indium zinc oxide (amorphous, 1 In per 3 Zn), O atom (bonded to 2 In and 2 Zn; 3.40 Å from the defect) at an O vacancy (charge 0; the missing O was bonded to 1 In and 3 Zn; nearest metals Zn at 1.4 Å, Zn at 1.8 Å, In at 2.0 Å, Zn at 2.5 Å and Zn at 3.1 Å); r2SCAN (remark: such values missed their lab check; a learned potential made the glass; the structure isn't a minimum in HSE06); quadrupole coupling C_Q of ¹⁷O -1.83 MHz; field-gradient asymmetry η 0.89
Si44O66 model of amorphous SiOₓ with x = 1.5, reaction Si-O + H2O → Si-OH + H-O of one molecule with one Si-O bond, at one 1.64 Å bond picked for a low transition state, with the attacked Si bonded to 3 O and 1 Si, and the leaving O to 2 Si at an angle of 141° to the bond, before the molecule comes; r2SCAN+rVV10 (remark: the glass is a bond-switching model); Bader charge of the attacked Si 2.45 e; Bader charge of the leaving O -1.63 e
InF(OH)⁺ formation from gas-phase InF2(OH) (e⁻ + InF2(OH) → InF(OH)⁺ + F + 2e⁻); r2SCAN-D4//ωB97X-D3(BJ) (remark: not checked against measurements); thermochemical threshold energy at 0 K 12.79 eV
amorphous InGaZnO4 of low density (5.53 g/cm³), O atom (bonded to 1 In, 1 Ga and 2 Zn at 1.83 to 2.19 Å), defect-free, quenched sample 8; HSE06 on r2SCAN geometries (remark: such values missed their lab check; a learned potential made the glass); quadrupole coupling C_Q of ¹⁷O -2.49 MHz
wurtzite AlN (P63mc), interstitial O, in its lowest form at each charge; DD-r2SCAN (remark: not checked against measurements); transition level above valence band (0/-2) 3.81 eV; pressure coefficient of the transition level's height above the valence band (0/-2) 5 meV/GPa; pressure coefficient of the transition level's depth below the conduction band (0/-2) 39 meV/GPa
Be-substituted wurtzite ZnO (8.33% cation-site substitution), (0001) monodomain film, in-plane biaxial strain +1%, a single quasi-random Zn44Be4O48 configuration; r2SCAN+rVV10 (remark: not checked against measurements); piezoelectric constant e33 1.43 C/m²; piezoelectric constant e31 -0.58 C/m²; piezoelectric constant e15 -0.47 C/m²; piezoelectric constant e31,f of a clamped film -1.33 C/m²
SiH2/c-TaN(100), clean surface, distorted, molecular adsorption, coverage 0.65 nm⁻²; RPBE (remark: the same calculation in r2SCAN+rVV10 missed its lab check; the thin slab distorts; the surface is metastable, as it has a lower form; a bond of the surface opens); adsorption energy (negative if bound) -3.96 eV
Cu (Fm-3m), Rh solute–vacancy exchange jump into a neighboring Cu site, hop length 2.53 Å, hop vector (0, 0.5, 0.5) in units of the lattice vectors a, b, c; r2SCAN + a wind-force scattering model (remark: this method missed its lab check); electron-wind coefficient K, the wind's effective charge times the resistivity (negative if pushed along the electron flow) (current along the jump) -347 μΩ cm